First-principles data

orthorhombic Au4SnSb3 (Imm2) by r2SCAN → main component Vzz of the EFG tensor at Sn 4.97 ×10²¹ V/m², tin electric field gradient (EFG) asymmetry parameter 0.11
tetragonal ThPaSbN2 (I4mm) by r2SCAN → main component Vzz of the EFG tensor at Th 15.0 ×10²¹ V/m², thorium electric field gradient (EFG) asymmetry parameter 0.00, magnitude of CQ(Th) 1131 MHz, frequency of the uppermost Th NQR line 339 MHz, main component Vzz of the EFG tensor at Sb -3.01 ×10²¹ V/m², antimony electric field gradient (EFG) asymmetry parameter 0.00